Calculated properties

Formula, Space group, Case, Theory, Remark, E_surf [J/m2]
AgTeI, C2/m, "(010) surface, 8.4 Å film", DFT (r2SCAN), doubtful: it includes the strain energy of another functional's geometry, 0.4
Fe₆ScGe₄, R3̄m, "(0001) surface, 19.6 Å film", r2SCAN+rVV10, not the ground state; doubtful: it includes the strain energy of another functional's geometry, 1.8
CoPt2Cu, R3m, "(11-20) surface, 6.7 Å film", hybrid DFT (HSE06), doubtful: it includes the strain energy of another functional's geometry, 1.8
V₅Ti, C2/m, "(110) surface, 7.3 Å film", DFT (r2SCAN), -, 2.6
Ag₄RuY₅, P4/mmm, "(101) surface, 10.3 Å film", HSE12s, doubtful: it includes the strain energy of another functional's geometry, 1.2
SrS₃, Aea2, "(010) surface, 8.1 Å film", DFT (LDA), doubtful: it includes the strain energy of another functional's geometry, 0.4
AlZn₃Ca, I4mm, "(100) surface, 4.2 Å film", HSEsol, doubtful: it includes the strain energy of another functional's geometry, 1.0
CaP₃, C2/m, "(110) surface, 10.6 Å film", HSE12s, doubtful: it includes the strain energy of another functional's geometry, 1.0